BiAsO₃ in P2₁/c, No. 14
functional: r2SCAN+D4
remark: with spin-orbit coupling
signed distance to the hull of all other phases (positive above): 34 meV atom⁻¹

Fe2ZnGa5 in P42/m
functional: r2SCAN meta-GGA
E_f: -0.06 eV/atom

Au₂InGaTe₄ in I-4, No. 82
functional: phonons at Γ and the response to a field (r2SCAN)
DC dielectric constant specified in the AMSET settings: 10.7
polar phonon effective energy ħω_eff: 14 meV

YSiHBrF₃ in P2/m, No. 10
functional: r2SCAN meta-GGA
ε_elec from r2SCAN: 2.81

Zn₄SeS₃ in I-42m, No. 121
functional: HSE06 hybrid DFT
calculated VBM–CBM gap: 3.09 eV

Sr₄Ga₈Ge₁₅ in R3, No. 146
functional: r2SCAN+rVV10
E_f: -0.34 eV/atom

NaMg4V3O12 in I-42d
functional: HSE06 hybrid DFT
calculated VBM–CBM gap: 4.96 eV

ZnP₂N₄ in R-3, No. 148
functional: r2SCAN meta-GGA
magnetic moment per atom: 0.00 Bohr magnetons per atom

Sr2MgSnO6 in Fm-3m
functional: r2SCAN meta-GGA
calculated VBM–CBM gap: 0.00 eV

Zr₂BeB₃ in P6/mmm, No. 191
functional: r2SCAN meta-GGA
E_f: -0.87 eV/atom

CdO in Fm-3m
functional: HSE06 with spin-orbit coupling where it matters, at 300 K
hole density-of-states effective mass (HSE06): 5.32 mₑ

(001)-oriented KMg₂BiSe surface in P2₁/m, No. 11
functional: r2SCAN+rVV10
specific surface energy: 0.30 J m⁻²